DFT results

Within HSE06, In3Al3PSb5 (space group P3m1) is found to have a computed electronic band gap of 0.21 eV. cubic MgRbCl3 was studied in PBEsol, where its computed electronic band gap equals 4.28 eV. Within r2SCAN, Y3InS6 (space group R3) is found to have a lowest optical-branch frequency at the BZ center (negative for an imaginary mode) of 82.00 cm^-1, a direction-averaged optical dielectric constant of 6.083, an orientationally averaged refractive index in the long-wavelength limit of 2.466 and a birefringence (ne − no) of -0.023. Within PET-OMAD-S (machine-learned potential), Al3As2Sb (space group Cmc21) is found to have a lowest optical-branch frequency at the BZ center (negative for an imaginary mode) of 44.74 cm^-1, an average lattice thermal conductivity at 300 K of 24.16 W/(m·K) and an average lattice thermal conductivity of the isotopically pure crystal at 300 K of 24.39 W/(m·K). ordered Mg0.4Hg0.4Zn0.2Se (space group R3m) was studied in PET-OMat-S (machine-learned potential), where its cell volume per atom equals 27.8 Å3/atom. Nb3Cu (space group Pm-3n) was studied in LDA, where its cell volume per atom equals 15.8 Å3/atom. Within PBEsol, RbAgSb2S4 (space group C2) is found to have a lowest optical-branch frequency at the BZ center (negative for an imaginary mode) of -45.68 cm^-1. BeHgZn2S4 (space group R3m) was studied in r2SCAN, where its cell volume per atom equals 19.7 Å3/atom.